Calculated properties

the gas-phase reaction Nb(CH3)3Cl2 → Nb(CH2)(CH3)Cl2 + CH4 | optB88-vdW//PBE0-D3(BJ) (remark: the same calculation in ωB97M-V missed its lab check on main-group barriers) | activation enthalpy ΔH‡ at 298 K, one step: 137.7 kJ mol⁻¹
vacuum-separated ZrO2 (011) slab containing 16 cation layers and constructed from the monoclinic structure (space group P21/c), before adsorption | r2SCAN+rVV10 (remark: the same calculation in HSE06 missed its lab check; the k-mesh can miss a band edge) | bulk-referenced ionization potential (average of the two surfaces): 6.28 eV
Mo3Ir (Pm-3n), r2SCAN structure | r2SCAN (remark: the lattice has imaginary phonons at 295 K in one or more functionals) | areal ballistic conductance for transport normal to the (001) plane: 0.758 ×10¹⁵ S/m² | areal ballistic conductance for transport normal to the (110) plane: 0.835 ×10¹⁵ S/m² | areal ballistic conductance for transport normal to the (111) plane: 0.885 ×10¹⁵ S/m²
one Pt atom on suspended single-layer 1H-WSe2 with two vertically aligned Se vacancies, one per face | r2SCAN+rVV10 (remark: this method missed its lab check) | maximum binding energy over all sites, relative to the free atom (positive = bound): 5.56 eV | energy relative to bulk Pt at its deepest site: 0.55 eV | relative energy of the deepest site (zero: adatom on pristine sheet): -2.87 eV
lone copper adatom at a B step on Cu(111) whose edge has silver in every second site | transition-state theory on PBEsol with r2SCAN+rVV10's prefactor (remark: the same calculation in r2SCAN+rVV10 missed its lab check on barriers; the adatom is metastable, as it's lower once it enters or rearranges the surface; the added element's arrangement is assumed) | step-edge diffusion hop rate per path along the lower side of the step at 25 °C: 1100 s⁻¹ | step-edge diffusion hop rate per path along the lower side of the step at 100 °C: 85000 s⁻¹ | step-edge diffusion hop rate per path along the lower side of the step at 250 °C: 1.2e+07 s⁻¹ | step-edge diffusion hop rate per path along the lower side of the step at 400 °C: 1.8e+08 s⁻¹
MgO, V(Mg)-mediated Ni(Mg) diffusion, path: the lowest for long-range travel, charge -2 | HSE06 (remark: not checked against measurements) | migration energy barrier: 2.02 eV
[Cu(C2H7NO)(H2O)4]²⁺ dissolved in water, octahedral, doublet, ligand bound by 1 alcohol OH and 1 amine N, protonated at coordinated alcohol O; ligand, in any protonation state: ethanolamine | B3LYP-D4/C-PCM with no outer waters | length of the O–H bond to the most positive H atom: 0.972 Å | ZPE: 521.4 kJ mol⁻¹ | CN of Cu: 6
hexagonal Ti5Ge3 (P63/mcm), structure optimized with r2SCAN | r2SCAN with spin–orbit coupling + Boltzmann transport with a constant mean free path (remark: the same calculation in r2SCAN missed its lab check; a component's sign depends on the scattering that is assumed) | initial slope dρ_H/dB of the ordinary Hall resistivity for B ∥ a at 295 K (negative if electron-like): -0.441 ×10⁻¹⁰ m³/C | ordinary Hall coefficient R_0 in the low-field limit (T = 295 K, H ∥ c, negative for electrons): 3.97 ×10⁻¹⁰ m³/C | direction-averaged ordinary low-field Hall coefficient R_H at 295 K (negative for electrons): 1.03 ×10⁻¹⁰ m³/C